Computed values

We ran r2SCAN+D4 on the (001) surface of GeAsSe in Pnna and found that its E_vac − E_VBM is 5.89 eV.
When a (10-14)-oriented surface of Ti4Ag2O9 in P-3c1, No. 165 is calculated with r²SCAN, the E_vac − E_VBM is 5.94 eV.
We ran r²SCAN on the (001) surface of Mg3N2 in C2/m and found that its E_vac − E_VBM is 3.54 eV.
When the (110) surface of Be2GeN2 in Cmc21 is calculated with r²SCAN, the E_vac − E_VBM is 5.23 eV.
We ran r²SCAN on a (10-10)-oriented surface of Fe4SrO7 in P-31c, No. 163 and found that its E_vac − E_VBM is 5.29 eV.
When the (100) surface of goethite (FeO(OH)) in Pnma is calculated with r2SCAN+rVV10, the E_vac − E_VBM is 6.11 eV.
We ran r2SCAN+rVV10 on a (210)-oriented surface of Bi2O3 (bismuth trioxide) in Pbca, No. 61 and found that its E_vac − E_VBM is 5.20 eV.
When the (010) surface of TlCuZrS3 in Cmcm is calculated with r²SCAN, the E_vac − E_VBM is 4.00 eV.
We ran r2SCAN+U on the (120) surface of FeCrO3 in Pna21 and found that its E_vac − E_VBM is 5.52 eV.
We ran r2SCAN+rVV10 on a (100)-oriented surface of SC16 gallium monoarsenide and found that its E_vac − E_VBM is 4.96 eV. Measurements on GaAs (F-43m) find an ionisation energy of 5.4 eV (single crystal, (100) face, 298 K, photoemission yield spectroscopy).
When the (100) surface of TlCuHfS3 in P21/m is calculated with r²SCAN, the E_vac − E_VBM is 4.06 eV.
When a (010)-oriented surface of Bi2OF4 in P-1, No. 2 is calculated with r2SCAN+rVV10, the E_vac − E_VBM is 7.45 eV.
When a (110)-oriented surface of pyrochlore lanthanum stannate is calculated with r²SCAN, the E_vac − E_VBM is 5.73 eV.
We ran r²SCAN on a (110)-oriented surface of ZnTl2SiSe4 in I-42m, No. 121 and found that its E_vac − E_VBM is 4.85 eV.
We ran r²SCAN on the (100) surface of SrLaAsS in F-43m and found that its E_vac − E_VBM is 3.91 eV.
We ran r²SCAN on a (100)-oriented surface of orthorhombic indium(III) tungstate and found that its E_vac − E_VBM is 8.26 eV.